Simulation summary

1. Ta at the Σ9 (221)[1-10] symmetric tilt grain boundary in fcc Rh, substituting for Rh, 4.62 solute atoms per nm²: PBEsol + Landauer transport (remark: the same calculation in r2SCAN missed its lab check on pure metals' clean boundaries; may not be converged) RA_doped − RA_clean 0.231 fΩ m², AR 0.638 fΩ m², mean reflection coefficient for electrons 58.9 %, conductance per area from the Landauer formula 0.9229 ×10¹⁵ S/m²
2. Si at the Σ27 (115)[1-10] symmetric tilt grain boundary in fcc Cu, substituting for Cu, 3.01 solute atoms per nm²: r²SCAN + Landauer transport (remark: this method missed its lab check on pure metals' clean boundaries; may depend on the cell's size; may not be converged; the boundary changed form in its last relaxation) RA_doped − RA_clean 0.153 fΩ m², AR 0.274 fΩ m², mean reflection coefficient for electrons 23.6 %, conductance per area from the Landauer formula 0.8623 ×10¹⁵ S/m²
3. Ni substituting for Ti at the (131) twin boundary in C54 TiSi2, 2.74 solute atoms per nm², with a the shortest axis and c the longest: r²SCAN + Landauer transport (remark: this method missed its lab check on pure metals' clean boundaries; may not be converged) RA_doped − RA_clean 0.34 fΩ m², AR 2.28 fΩ m², mean reflection coefficient for electrons 58.7 %, conductance per area from the Landauer formula 0.2575 ×10¹⁵ S/m²
4. Ag at the Σ11 (113)[1-10] symmetric tilt grain boundary in bcc Mo, substituting for Mo, 3.04 solute atoms per nm²: LAK + Landauer transport (remark: the same calculation in r2SCAN missed its lab check on pure metals' clean boundaries; may not be converged) RA_doped − RA_clean 0.266 fΩ m², AR 1.18 fΩ m², mean reflection coefficient for electrons 58.0 %, conductance per area from the Landauer formula 0.4934 ×10¹⁵ S/m²
5. interstitial N at the (011) twin boundary in MnP-type NiSi, 1.51 solute atoms per nm²: LAK + Landauer transport (remark: the same calculation in r2SCAN missed its lab check on pure metals' clean boundaries; may not be converged) RA_doped − RA_clean 0.51 fΩ m², AR 2.39 fΩ m², mean reflection coefficient for electrons 57.2 %, conductance per area from the Landauer formula 0.2390 ×10¹⁵ S/m²
6. Ni at the Σ7 (0001) twist grain boundary in hcp Ru, substituting for Ru, 2.26 solute atoms per nm²: r²SCAN + Landauer transport (remark: this method missed its lab check on pure metals' clean boundaries; the solute changed the boundary's structure; may not be converged) RA_doped − RA_clean 0.007 fΩ m², AR 0.635 fΩ m², mean reflection coefficient for electrons 51.7 %, conductance per area from the Landauer formula 0.8146 ×10¹⁵ S/m²
7. Si at the Σ3 (111)[1-10] symmetric tilt grain boundary in bcc W, interstitial, 2.87 solute atoms per nm²: r²SCAN + Landauer transport (remark: this method missed its lab check on pure metals' clean boundaries; may not be converged) RA_doped − RA_clean -0.090 fΩ m², AR 1.38 fΩ m², mean reflection coefficient for electrons 53.8 %, conductance per area from the Landauer formula 0.3896 ×10¹⁵ S/m²
8. Zn at the Σ3(112)[1-10] symmetric tilt GB in fcc Ir, substituting for Ir, 5.52 solute atoms per nm²: LAK + Landauer transport (remark: the same calculation in r2SCAN missed its lab check on pure metals' clean boundaries; may not be converged) RA_doped − RA_clean 0.467 fΩ m², AR 1.07 fΩ m², mean reflection coefficient for electrons 67.8 %, conductance per area from the Landauer formula 0.6336 ×10¹⁵ S/m²
9. (211) twin boundary in θ-CuAl2 with Ag at the Cu site, 1.36 solute atoms per nm²: r²SCAN + Landauer transport (remark: this method missed its lab check on pure metals' clean boundaries; may include another fault beside the boundary; may not be converged) RA_doped − RA_clean -0.003 fΩ m², AR 0.911 fΩ m², mean reflection coefficient for electrons 46.4 %, conductance per area from the Landauer formula 0.5095 ×10¹⁵ S/m²
10. Co substituting for Al at the Σ5 (210)[001] symmetric tilt grain boundary in CsCl-type RuAl, 2.51 solute atoms per nm²: r²SCAN + Landauer transport (remark: this method missed its lab check on pure metals' clean boundaries; the functionals differ widely on the added resistance; what a magnetic solute adds depends strongly on the functional; the functionals differ on the solute's moment; may not be converged) RA_doped − RA_clean 0.24 fΩ m², AR 2.05 fΩ m², mean reflection coefficient for electrons 73.3 %, conductance per area from the Landauer formula 0.3574 ×10¹⁵ S/m²
11. Mg substituting for Ni at the Σ9 (221)[1-10] symmetric tilt grain boundary in CsCl-type NiAl, 1.35 solute atoms per nm²: r²SCAN + Landauer transport (remark: this method missed its lab check on pure metals' clean boundaries; a lower structure may exist; may not be converged) RA_doped − RA_clean -0.050 fΩ m², AR 1.07 fΩ m², mean reflection coefficient for electrons 53.0 %, conductance per area from the Landauer formula 0.4974 ×10¹⁵ S/m²